Simulation summary

KZrS2 (P-3m1, no. 164) by r2SCAN meta-GGA → magnetic moment 0.00 μB/atom